Within r²SCAN+rVV10, the (100) surface of CsAu2Bi2 (P21/m) is found to have a surface formation energy of 0.46 J/m².
Ti$_2$SiC MAX phase was studied in r²SCAN+rVV10, where its crystal elongation from the Wulff construction equals 1.31, its Wulff shape flatness equals 1, its largest {hkl} Wulff area fraction equals 45 %, its weighted surface energy of the Wulff shape equals 2.47 J/m², its formation energy at a particle size of 5 nm equals -0.635 eV atom⁻¹ and its sphericity of the equilibrium crystal shape equals 0.94.